Simulation summary

## gaseous C2HF⁺, doublet, cation of: fluoroacetylene
ωB97X-D3(BJ) results
bond length r(C-H): 1.081 Å
C–C distance: 1.238 Å
bond length r(C-F): 1.218 Å

## InGaZnO4 in a low-density amorphous state at 5.53 g/cm³, Ga atom (neighbours O at 1.82, 1.85 and 1.87 Å; nearest metal Zn at 2.88 Å; 1.65 Å from the defect) with the most spin in its sphere at an O vacancy (charge +1; the missing O was bonded to 1 In and 2 Ga; nearest metals Ga at 1.7 Å, In at 2.2 Å, Ga at 2.5 Å, Zn at 3.0 Å and Ga at 3.5 Å)
LAK on r²SCAN geometries results
remark: not checked against measurements; a learned potential made the glass; it may ionize in a larger cell; the isotropic part lacks core polarization; this form is never the stable one in HSE06
isotropic hyperfine parameter for ⁶⁹Ga: 1864 MHz
smallest-magnitude principal component of the ⁶⁹Ga HFC tensor: 1796 MHz
⁶⁹Ga hyperfine principal value (intermediate in magnitude): 1797 MHz
⁶⁹Ga hyperfine tensor eigenvalue of greatest magnitude: 2000 MHz

## the Σ7 (41-50) twin boundary in WC-type TaN
r2SCAN results
remark: a lower structure may exist
nearest-neighbour N–N spacing (minimum): 2.60 Å
min. N-Ta interatomic distance, d_min: 2.01 Å
nearest-neighbour Ta–Ta spacing (minimum): 2.76 Å

## clean (110) facet of W, reaction Mo(PhEt)2 → C16H19Mo* + H* (by C-H scission; Mo(PhEt)2 = bis(ethylbenzene)molybdenum) at a full inhibitor layer of pyridine (bound by pyridine → C5H4N* + ½ H2; 4.7 per nm²), 1.48 nm² cell
rev-vdW-DF2//r²SCAN+rVV10 results
remark: not checked against measurements; a structure isn't fully relaxed; the inhibitors move aside, over an unknown barrier
transition-state energy relative to the separated reactants: 1.51 eV
TS energy on the inhibited surface relative to that on the uninhibited surface, each at its best site: 4.76 eV
final-state energy with products adsorbed, relative to reactants at infinite separation: 0.97 eV

## Ru(0001) + adatom, reaction Ru(CO)3* + CO(g) → Ru(CO)4* at the added Ru atom (originally bonded to 3 Ru), 1.57 nm² cell
r²SCAN+rVV10 results
remark: not checked against measurements; a state may be metastable; its electronic state is in doubt
reaction energy of ligand uptake: -1.86 eV

## 4H-SiC, (As(Si)–O(C)) defect complex, 4H polytype, charge +2, spin 1/2, on the hexagonal site of C and the quasi-cubic site of Si, about Cs symmetry
DD-PBE0 on HSE06 geometries results
integrated spin density summed over all As sites: 0.44 electrons
integrated spin density summed over all C sites: 0.31 electrons
integrated spin density summed over all O sites: 0.11 electrons
integrated spin density summed over all Si sites: 0.13 electrons

## elementary step CH3N(CH3)CHCH(CH3)O* + * → CH3N(CH2)CHCH(CH3)O* + H* on NiSi2(111) with Si termination
harmonic transition-state theory on RPBE//rev-vdW-DF2 results
remark: no saddle was found on the path
log10(k1/s⁻¹), forward step, T = 200 °C: 4.4
log10(k1/s⁻¹), forward step, T = 300 °C: 6.0
log10(k1/s⁻¹), forward step, T = 400 °C: 7.1
log10 of the reverse rate constant in s⁻¹ at 300 °C, per site at unit coverages: 4.8

## F2 on F-terminated monoclinic ZrO2(-111), 18.0 F per nm², coverage 0.75 per nm², intact
r²SCAN+rVV10 results
remark: the surface is metastable, as it has a lower form; at best metastable, as a reacted form is lower in r2SCAN+rVV10
surface distortion energy: 0.01 eV
ΔE_def of the adsorbate: 0.00 eV
adsorbate-surface interaction energy E_int at the adsorbed geometry: -0.23 eV
nonlocal correlation contribution to the adsorption energy (dispersion): -0.12 eV
adsorption-induced change in zero-point energy: 0.02 eV
highest adsorbate harmonic frequency: 1024 cm^-1

## ScHCl [R-3m, no. 166], r2SCAN structure
r²SCAN + Boltzmann transport with a constant mean free path results
remark: not checked against measurements; without dispersion, so weakly bound layers or chains may lie too far apart
transverse Lorentz-force magnetoresistance Δρ/ρ (mean over three axes, B × MFP = 100 T nm): 1.0 %
transverse Lorentz-force magnetoresistance Δρ/ρ (mean over three axes, B × MFP = 1000 T nm): 60 %
three-axis-averaged longitudinal orbital magnetoresistance at Bλ = 100 T·nm: 0.21 %
three-axis-averaged longitudinal orbital magnetoresistance at Bλ = 1000 T·nm: 1.5 %

## transition state of the gas-phase ligand exchange Si(CH3)3(N(CH3)2) + AlCl3 → SiCl(CH3)3 + Al(N(CH3)2)Cl2, singlet path
ωB97X-D3(BJ) results
breaking silicon–nitrogen bond distance: 2.46 Å
Mayer bond order of the scissile silicon–nitrogen bond: 0.31
breaking aluminum–chlorine bond distance: 2.26 Å
Mayer bond order of the scissile aluminum–chlorine bond: 0.66
forming Si–Cl bond length: 2.30 Å
Si–Cl Mayer bond order (forming bond): 0.67

## GaN, point defect B(Ga), net spin 1 μB at charge +1 and 0 μB at charge 0
HSE06 results
(+/0) donor level above the valence band: 0.06 eV
(+/0) donor level below the conduction band: 3.15 eV

## freestanding 6-cation-layer (001) slab cleaved from bulk C2/m β-Ga2O3, indexed on a 12.2 × 3.0 × 5.8 Å cell, 2×1 cell, with 2 HCl taken up on each face per 37 Å² cell
r²SCAN+rVV10 results
remark: not checked against measurements; rough
singlet-to-triplet excitation energy: 3.8 eV